r²SCAN run on tetragonal MnLiCsSe₂ (space group I4̄m2, No. 119) finished: mean local plus induced spin moment per Mn atom = 4.85 μ_B